Within rev-vdW-DF2, the reaction Ni(CO)4* → Ni(CO)3* + CO* on Ni-terminated δ-Ni2Si(100) (axes b < a < c) precovered with 2.9 N(CH3)2 per nm² (1.05 nm² surface supercell) (remark: the layer rearranges into a higher form than its reference, and a lower one may exist; the saddle is mainly another motion than the bond's breaking) is found to have a stretched Ni-C bond length in the TS geometry (bond breaking) of 1.91 Å, a TS imaginary mode frequency with a frozen slab (absolute value) of 54 cm^-1, a transition-state net Bader charge of the adsorbate of -0.82 e and a ZPE correction to Ea,fwd of -0.01 eV.